Calculated properties

Q: What does r2SCAN+rVV10 give for ordered KBr0.8Cl0.2 (I4/m, No. 87)?
A: The heat of formation is -2.04 eV/atom.